{"compound": "bare Ag(111)", "system": "surface Ag atom (bonded to 9 Ag; level with the surface's top heavy atom; one of 16 alike)", "method": "r²SCAN+rVV10", "shortest Ag-Ag bond distance [Å]": 2.87, "longest Ag–Ag bond length [Å]": 2.88}